DFT results

crystal, case, theory, remark, result
H-decorated V_N near the interface between Al2O3 and GaN(0001), "Ga-face GaN(0001)/Al2O3, interface no. 1, 1.5 Å on the GaN side", TASK, one site in one model; one charge is only metastable; includes a wider rearrangement of the stack; its depth differs with its charge; the same calculation in HSE06 missed its lab check, energy of the 0/-1 transition level relative to the valence-band edge of GaN 3.22 eV
O on N's site with added H near the interface of Al2SiO5 on GaN(0001), "Ga-face GaN(0001)/Al2SiO5, interface no. 1, 4.1 Å on the GaN side", TASK, one site in one model; a metastable level in HSE06; the same calculation in HSE06 missed its lab check, energy of the +1/0 transition level relative to the valence-band edge of GaN 0.65 eV
nitrogen vacancy near the Si3N4/GaN(1-100) interface, "within a-Si3N4, 2.5 Å beyond interface 2, first shell of 3 Si", r2SCAN meta-GGA, one site in one model; one charge is only metastable; the glass itself may hold the carrier; the same calculation in HSE06 missed its lab check, energy of the +2/+1 transition level relative to the valence-band edge of GaN 0.24 eV
nitrogen vacancy near the SiO2/GaN(1-100) interface, "in the GaN, 0.5 Å away from interface 1", TASK, one site in one model; the defect moves or rebonds away from this site; includes a wider rearrangement of the stack; the same calculation in HSE06 missed its lab check, energy of the +3/+1 transition level relative to the valence-band edge of GaN 1.29 eV
"near-interface V_Ga, fully strained (pseudomorphic) Al0.5Ga0.5N on GaN(0001)", "4.1 Å into Al0.5Ga0.5N from interface 1, Ga-face (0001) GaN against Al0.5Ga0.5N, site bonded to 4 N", TASK, one site in one model; one charge is only metastable; the defect moves or rebonds away from this site; a broken-symmetry spin state; the same calculation in HSE06 missed its lab check, energy of the +2/+1 transition level relative to the valence-band edge of GaN -0.61 eV